When an ordered monolayer of the thiol C7H8S (R-SH → RS* + ½ H2, R = benzyl) on bare Ir(111) substrate is calculated with optB88-vdW on rev-vdW-DF2 geometries (remark: this kind of calculation missed its lab check), the packing density with the lowest energy per molecule (out of 3.93, 4.49 and 5.24) is 3.93 molecules/nm².
We ran rev-vdW-DF2 on an ordered monolayer of the alcohol C10H5F17O (R-OH → RO* + ½ H2, R = 1H,1H,2H,2H-perfluorodecyl) on bare Ta(110) substrate (remark: this kind of calculation missed its lab check) and found that its packing density with the lowest energy per molecule (out of 2.61, 3.26 and 3.72) is 3.26 molecules/nm².
When an ordered monolayer of the alcohol C8H18O (R-OH → RO* + ½ H2, R = octyl) on bare Ag(111) substrate is calculated with optB88-vdW on rev-vdW-DF2 geometries (remark: this kind of calculation missed its lab check), the packing density with the lowest energy per molecule (out of 3.97, 4.63 and 5.56) is 4.63 molecules/nm².
We ran BEEF-vdW on rev-vdW-DF2 geometries on an ordered monolayer of the thiol C11H24OS (R-SH → RS* + H*, R = 11-hydroxyundecyl, H* on a surface anion) on uncoated GaN(10-10) substrate (remark: this kind of calculation missed its lab check) and found that its packing density with the lowest energy per molecule (out of 2.43, 3.04 and 4.06) is 3.04 molecules/nm².
When an ordered monolayer of C6H6O (R-OH → RO* + ½ H2, R = phenyl) on bare Cu(100) is calculated with r2SCAN+rVV10 on rev-vdW-DF2 geometries (remark: this kind of calculation missed its lab check), the packing density with the lowest energy per molecule (out of 3.94, 4.51 and 5.26) is 3.94 molecules/nm².
When an ordered monolayer of the carboxylic acid C13H26O2 (R-COOH → RCOO* + H*, R = dodecyl, H* on a surface anion) on uncovered (0001) surface of the hexagonal phase of La2O3 is calculated with rev-vdW-DF2 (remark: this kind of calculation missed its lab check; at one density or more, includes a rearrangement of the surface), the packing density with the lowest energy per molecule (out of 2.99, 3.74 and 4.99) is 3.74 molecules/nm².
When an ordered monolayer of the sulfonic acid C8H18O3S (R-SO3H → RSO3* + ½ H2, R = octyl) on bare Au(111) substrate is calculated with optB88-vdW on rev-vdW-DF2 geometries (remark: this kind of calculation missed its lab check; without the herringbone reconstruction), the packing density with the lowest energy per molecule (out of 3.43, 3.92 and 4.58) is 4.58 molecules/nm².
We ran r2SCAN+rVV10 on rev-vdW-DF2 geometries on an ordered monolayer of the aminosilane C16H37NSi (O-H* + R-SiMe2(NMe2) → O-SiMe2R* + HNMe2, R = dodecyl) on hexagonal 4H-SiC(0001) with one OH per top-layer Si (remark: this kind of calculation missed its lab check; on the hexagonally stacked one of this polytype's two terraces; at one density or more, the reference surface relaxed to a lower form) and found that its packing density with the lowest energy per molecule (out of 2.04, 2.44 and 3.05) is 2.04 molecules/nm².
We ran rev-vdW-DF2 on an ordered monolayer of the thiol C10H5F17S (R-SH → RS* + H*, R = 1H,1H,2H,2H-perfluorodecyl, H* on a surface anion) on bare β-Ga2O3(010) (remark: this kind of calculation missed its lab check) and found that its packing density with the lowest energy per molecule (out of 1.46 and 2.91) is 1.46 molecules/nm².
When an ordered monolayer of the phosphonic acid C11H25O4P (R-PO(OH)2 → RPO3H* + ½ H2, R = 11-hydroxyundecyl) on bare Pt(111) substrate is calculated with BEEF-vdW on rev-vdW-DF2 geometries (remark: this kind of calculation missed its lab check; at one density or more, includes a rearrangement of the surface), the packing density with the lowest energy per molecule (out of 3.75, 4.28 and 5) is 4.28 molecules/nm².
When an ordered monolayer of the amine C10H6F17N (R-NH2 → RNH2*, R = 1H,1H,2H,2H-perfluorodecyl) on bare CoSi2(111), ending in a Si-Co-Si trilayer is calculated with rev-vdW-DF2 (remark: this kind of calculation missed its lab check), the packing density with the lowest energy per molecule (out of 2.34, 2.73 and 3.28) is 2.34 molecules/nm².
When an ordered monolayer of the phosphonic acid C10H6F17O3P (R-PO(OH)2 → RPO3H* + H*, R = 1H,1H,2H,2H-perfluorodecyl, H* on a surface anion) on unpassivated (110) face of rutile-structured SnO2 is calculated with BEEF-vdW on rev-vdW-DF2 geometries (remark: this kind of calculation missed its lab check; sensitive to the slab's thickness; at one density or more, a proton has passed between the heads, so the equation gives their average form; at one density or more, protons moved, so the layer isn't quite the equation's product), the packing density with the lowest energy per molecule (out of 1.86, 2.33 and 3.11) is 2.33 molecules/nm².
When an ordered monolayer of the phosphonic acid C6H2F5O3P (R-PO(OH)2 → RPO3H* + H*, R = pentafluorophenyl, H* on a surface anion) on clean wz-ZnO(10-10) surface is calculated with rev-vdW-DF2 (remark: this kind of calculation missed its lab check; at one density or more, protons moved, so the layer isn't quite the equation's product), the packing density with the lowest energy per molecule (out of 2.39, 2.98 and 3.98) is 2.39 molecules/nm².